## Tl2CdMnF6 (Fm-3m), neutral Mn-on-Tl antisite, 30-atom cell, from the pure elements
vdW-DF-cx results
E$_{form}$: 2.71 eV

## trigonal BaSi2 (P-3m1), neutral K interstitial, 54-atom cell, Si-rich
PET-OMat-S (machine-learned potential) results
remark: doubtful: the cells may differ in a second way, such as a distortion that only some of them made, so their differences needn't come from the stated change
E$_{form}$: 3.20 eV

## Cu$_{2}$Ga$_{3}$Zr$_{2}$ (No. 11), neutral interstitial H ($\mathrm{H_{i}}$), 28-atom cell, μ$_{i}$ = μ$_{i}$(pure element)
DFT-r2SCAN results
E$_{form}$: -0.06 eV

## Cu$_{7}$Ir (No. 225), neutral Cu antisite on the Ir site ($\mathrm{Cu_{Ir}}$), Cu-rich case, periodic cell with 32 atoms
DFT-PBEsol results
E$_{form}$: 0.06 eV